{"compound": "ordered Mg₀.₁₂₅Zn₀.₈₇₅Se", "space_group": "F-43m", "system": "XPS Zn 2p signal, reference: zinc, in space group 194", "method": "r2SCAN", "binding energy from the valence band top [eV]": 1021.12, "binding energy shift [eV]": -0.68, "initial state part of the shift [eV]": -1.85, "screening part of the shift [eV]": 1.17}